First-principles data

## CsAsS3 (#4)
r2SCAN+rVV10 results
elongation of the equilibrium shape: 1.14

## Sn3O2F2 (C2/c)
r2SCAN+rVV10 results
energy of formation: -1.85 eV/atom

## Tl2Ge6S7 (#8)
vdW-DF3-opt2 results
volume: 22.1 Å³/atom

## TlInCl2 (P213), ion: Cl, by: vacancy, directions: 3
r2SCAN+rVV10 (on a learned potential's structures, which DFT didn't relax again where its forces were small, with any size correction from that potential's own relaxations) results
migration barrier for Cl by vacancies in all three directions: 0.19 eV